First-principles data

## AlN(0001), with three F for every four top Al atoms, after adsorbing 4.0 HF per nm², removal of one surface atom as AlF3(g), 1.00 nm² cell
rev-vdW-DF2//r2SCAN+rVV10 results
remark: not checked against measurements; a rebuilt layer, which a real surface needn't reach; an upper bound; the polar slab has an unscreened field
minimum removal energy over the sites sampled, any ligands coming from the surface: 3.29 eV

## bare m-HfO₂(1̄11) surface, one impact of a neutral 25 eV Br atom, incidence along the surface normal, lateral distance 0.80 Å to the O atom 1.2 Å below the top and 1.59 Å to the Hf atom 1.2 Å below the top, slab temperature 0 K, at peak projectile force
r2SCAN results
remark: not checked against measurements; one trajectory, not a mean
potential energy V (zero for the slab at rest with the projectile far away): 10.89 eV

## reaction CoH(PF₃)₄* → CoH(PF₃)₃* + PF₃* on Si-terminated CoSi₂(111) precovered with 2.7 N(CH₃)₂ per nm², surface cell area 1.49 nm²
rev-vdW-DF2 results
remark: this method missed its lab check on clean surfaces' barriers
barrier height from the adsorbed reactant to the transition state: 1.35 eV
energy of the activated complex relative to the reactant in the gas phase: 0.54 eV
transition-state energy relative to that on the clean surface, both referenced to the gas phase: -0.55 eV

## inward hopping of H atoms at the stepped (211) facet of Ir, most weakly bound atom of a 15.1 atoms/nm² H adlayer (11 per cell), the rest remaining adsorbed, from its most stable subsurface site within 2.15 Å of the surface to its most stable site at a depth of 2.15–4.3 Å
BEEF-vdW on rescaled rev-vdW-DF2 geometries results
remark: not checked against measurements; not the effective barrier, as the route passes a lower minimum that would trap the atom
saddle-point energy relative to the initial site, ZPE not included: 0.35 eV

## nitrogen vacancy with added OH near the interface of Si₃N₄ on silicon(001), 0.1 angstroms inside the silicon from interface 1
HISS results
remark: one site in one model; the passivant doesn't stay bonded at the defect; not checked against measurements
passivation energy with atoms taken from or released to O₂ and H₂ molecules, EF at mid-gap of Si (negative exothermic): -6.79 eV
defect passivation energy with H₂O as the reactant and 1/2 H₂ as the byproduct (Fermi energy at the center of the silicon bandgap, negative if exothermic): -4.03 eV

## amorphous InGaZnO_x (In/Ga/Zn molar ratio 2/1/3), O atom (bonded to 3 In and 1 Ga; 2.83 Å from the defect) at an O vacancy holding one H (charge -1; as H on metal; the missing O was bonded to 2 In, 1 Ga and 1 Zn; nearest metals In at 2.0 Å, In at 2.2 Å, Zn at 2.5 Å, Ga at 3.0 Å and Zn at 3.1 Å)
HSE06 on r2SCAN geometries results
remark: such values missed their lab check; a learned potential made the glass; metals trap two of the electrons, and in HSE06 such forms are almost never as stable as charge +1; the sign means little, as η is near 1
C_Q(¹⁷O): 3.17 MHz

## quartz (SiO₂) (space group P3₂21, No. 154), H–vacancy defect pair (Hᵢ–V(Si)), N↑ − N↓ equivalent to 0 μB at q = -1 and 1 μB at q = -2
HSE06 results
remark: a lower electronic state was found; one charge is never the lowest (negative U); such values missed their lab check
Franck–Condon relaxation energy in charge state -1 after a vertical transition from charge state -2: 3.05 eV

## diamond(111), with one H on each top C atom, after replacing 13.7 H per nm² by F, 0.88 nm² surface cell
r2SCAN+rVV10 results
remark: from a provisional projection
back-bond strength as mean ICOHP before modification, C–C bonds that stay intact at surface C bonding to 1 added F: -10.78 eV
average back-bond ICOHP to C after surface modification (unbroken bonds, surface C with 1 added F): -10.83 eV